{"compound": "WInOBr₄", "space_group": "C2/m", "method": "r2SCAN+rVV10", "length of lattice vector a [Å]": 12.92, "b-axis lattice constant [Å]": 3.787, "c [Å]": 7.680, "mass density [g cm⁻³]": 5.894, "average distance from each atom to its closest neighbor [Å]": 2.446, "conventional-cell β [degrees]": 108.1}
{"compound": "ZnCdSe₄", "space_group": "P2₁/c", "system": "[001]–[010] shear strain: +6.75%", "method": "CAM-B3LYP", "computed smallest direct gap [eV]": 4.532}
{"compound": "Sr₄Co₆WO₁₆", "space_group": "Fmm2", "method": "DFT-r2SCAN", "net spin moment [Bohr magnetons per atom]": 0.0}
{"compound": "BaPbBi₂", "space_group": "Cmcm", "method": "DFT-HSE06", "computed bandgap [eV]": 0.0}
{"compound": "C₄H₅N₃O₂", "space_group": "P1", "system": "pressure: 6 GPa", "method": "vdW-DF-cx", "computed smallest direct gap [eV]": 1.955}
{"compound": "W₂Ti₃Hf₂N₇", "space_group": "R3m", "method": "DFT-PBEsol", "density of states N(E) averaged over approximately E_F ± 0.4 eV [states/eV per atom]": 0.434}
{"compound": "SnTe₃", "space_group": "P4/nmm", "system": "starting from the P21/m structure", "method": "r2SCAN+rVV10", "computed bandgap [eV]": 0.0}
{"compound": "Sn3Ge4Si3", "space_group": "Imm2", "method": "DFT-r2SCAN", "computed smallest direct gap [eV]": 0.330}
{"compound": "aluminum telluride", "space_group": "I4₁md", "method": "DFT-PBEsol", "length of lattice vector a [Å]": 7.665, "c [Å]": 11.76, "mass density [g cm⁻³]": 4.201, "average distance from each atom to its closest neighbor [Å]": 2.605, "lab value": "Al2Te3 (disordered-vacancy wurtzite type, P63mc): density 4.54 g/cm³"}
{"compound": "Pb7SSe5Te", "space_group": "R3m", "system": "-1.5% uniaxial strain along [0001]", "method": "DFT-r2SCAN", "length of lattice vector a [Å]": 4.407, "c [Å]": 74.02, "mass density [g cm⁻³]": 8.024, "average distance from each atom to its closest neighbor [Å]": 3.079, "min. Se–1NN distance [Å]": 3.080, "longest Se bond length in the first coordination shell [Å]": 3.092}
{"compound": "CoMn3", "space_group": "P4/nmm", "method": "PBEsol+DMFT", "largest local d moment surviving at long times in the paramagnet [μ_B]": 0.649, "largest instantaneous d-shell magnetic moment [μ_B]": 2.146, "QP mass enhancement": 1.733}
{"compound": "K₂H₄CoS₂O₁₀", "space_group": "P1̄", "method": "DFT-r2SCAN", "largest on-site spin moment [μ_B]": 2.719, "median ħω of optical transitions [eV]": 13.27}